Calculated properties

## W2N (P63/mmc), dilute Ta solute
DFT-r2SCAN results
tantalum heat of solution: -0.86 eV
solution energy of Ta referenced to its chemical potential at saturation: 0.93 eV
V(cell with one Ta solute) − V(pristine cell): 1.9 Å3

## W8Cr (I4/mmm, No. 139), dilute Ta solute
DFT-PBEsol results
tantalum heat of solution: -0.62 eV
solution energy of Ta referenced to its chemical potential at saturation: -0.19 eV
V(cell with one Ta solute) − V(pristine cell): 5.7 Å3

## Ti4N5 (I4/m, No. 87), dilute Ta solute
DFT-r2SCAN results
tantalum heat of solution: -3.31 eV
solution energy of Ta referenced to its chemical potential at saturation: 0.09 eV
V(cell with one Ta solute) − V(pristine cell): 2.8 Å3

## Hf3InN (Cmcm), dilute Ta solute
DFT-r2SCAN results
tantalum heat of solution: 0.56 eV
solution energy of Ta referenced to its chemical potential at saturation: 0.56 eV
V(cell with one Ta solute) − V(pristine cell): -3.6 Å3

## ScTi9N9 (P-1), dilute Ta solute
DFT-r2SCAN results
tantalum heat of solution: 0.39 eV
solution energy of Ta referenced to its chemical potential at saturation: 0.68 eV
V(cell with one Ta solute) − V(pristine cell): 1.9 Å3